{"compound": "SrPbF₆", "space_group": "Fm-3m", "method": "PBEsol", "shear modulus (Hill average) [GPa]": 17.47, "Young's modulus (Hill average) [GPa]": 46.66, "elastic constant C11 [GPa]": 125.5, "elastic constant C12 [GPa]": 8.06, "elastic constant C44 [GPa]": 5.28}
{"compound": "ordered Li₀.₅Na₀.₅AgI₂", "space_group": "I-42m", "method": "PET-MAD-S 1.6 (machine-learned potential)", "shear modulus (Hill average) [GPa]": 3.57, "Young's modulus (Hill average) [GPa]": 10.07, "elastic constant C11 [GPa]": 22.70, "elastic constant C12 [GPa]": 18.15, "elastic constant C13 [GPa]": 17.44, "elastic constant C33 [GPa]": 19.43}
{"compound": "Ca3PCl3", "space_group": "Pm-3m", "method": "PBEsol", "shear modulus (Hill average) [GPa]": 28.85, "Young's modulus (Hill average) [GPa]": 70.96, "elastic constant C11 [GPa]": 104.1, "elastic constant C12 [GPa]": 13.58, "elastic constant C44 [GPa]": 21.18}
{"compound": "CdBe₄SSe₄", "space_group": "I-4m2", "method": "PBEsol", "shear modulus (Hill average) [GPa]": 40.86, "Young's modulus (Hill average) [GPa]": 103.9, "elastic constant C11 [GPa]": 137.9, "elastic constant C12 [GPa]": 28.44, "elastic constant C13 [GPa]": 55.97}
{"compound": "PdGa₂", "space_group": "I4/mcm", "method": "PET-MAD-S 1.6 (machine-learned potential)", "shear modulus (Hill average) [GPa]": 25.38, "Young's modulus (Hill average) [GPa]": 70.37, "elastic constant C11 [GPa]": 130.7, "elastic constant C12 [GPa]": 106.1, "elastic constant C13 [GPa]": 76.20, "elastic constant C33 [GPa]": 150.4}
{"compound": "Fe₂CoPd", "space_group": "Cmmm", "method": "PET-OMat-S (machine-learned potential)", "shear modulus (Hill average) [GPa]": 59.54, "Young's modulus (Hill average) [GPa]": 158.2, "Poisson's ratio (Hill average)": 0.329, "longitudinal speed of sound in a polycrystal [km/s]": 5.070, "transverse speed of sound in a polycrystal [km/s]": 2.560, "elastic Debye temperature [K]": 366.6}
{"compound": "In₅GaP₄Sb₂", "space_group": "C222", "method": "MACE-MPA-0 (machine-learned potential)", "shear modulus (Hill average) [GPa]": 22.79, "Young's modulus (Hill average) [GPa]": 60.14, "Poisson's ratio (Hill average)": 0.320, "Vickers hardness (empirical estimate) [GPa]": 3.441, "longitudinal speed of sound in a polycrystal [km/s]": 4.184, "transverse speed of sound in a polycrystal [km/s]": 2.155}
{"compound": "AsP₃Te₆", "space_group": "Cm", "method": "PET-MAD-S 1.6+D3(BJ) (machine-learned potential)", "shear modulus (Hill average) [GPa]": 18.49, "Young's modulus (Hill average) [GPa]": 43.88, "highest zone-centre vibration of the computed cell [cm⁻¹]": 299.2, "energy of mixing from As2Te3 and P2Te3 in the C2/m structure [meV/atom]": -0.259, "Poisson's ratio (Hill average)": 0.187}
{"compound": "ordered Mg₂Sn₀.₅Si₀.₅O₄", "space_group": "F-43m", "method": "rigid-ion Morse (force field)", "shear modulus (Hill average) [GPa]": 57.55, "Young's modulus (Hill average) [GPa]": 153.0, "highest zone-centre vibration of the computed cell [cm⁻¹]": 893.9, "Poisson's ratio (Hill average)": 0.329, "longitudinal speed of sound in a polycrystal [km/s]": 7.429, "transverse speed of sound in a polycrystal [km/s]": 3.748}
{"compound": "Au₇Sn", "space_group": "Fm-3m", "method": "MACE-MPA-0 (machine-learned potential)", "shear modulus (Hill average) [GPa]": 10.13, "Young's modulus (Hill average) [GPa]": 29.54, "elastic constant C11 [GPa]": 126.7, "elastic constant C12 [GPa]": 112.9, "elastic constant C44 [GPa]": 13.11, "Poisson's ratio (Hill average)": 0.458}
{"compound": "Pd₅SbGe", "space_group": "P4/mmm", "method": "MACE-MPA-0 (machine-learned potential)", "shear modulus (Hill average) [GPa]": 43.30, "Young's modulus (Hill average) [GPa]": 117.4, "elastic constant C11 [GPa]": 179.4, "elastic constant C12 [GPa]": 114.8, "elastic constant C13 [GPa]": 112.5, "elastic constant C33 [GPa]": 178.9}
{"compound": "Ag₂HgSnS₃Se", "space_group": "Cm", "method": "BEEF-vdW", "shear modulus (Hill average) [GPa]": 12.32, "Young's modulus (Hill average) [GPa]": 33.62, "Poisson's ratio (Hill average)": 0.365, "longitudinal speed of sound in a polycrystal [km/s]": 3.263, "transverse speed of sound in a polycrystal [km/s]": 1.505, "elastic Debye temperature [K]": 168.0}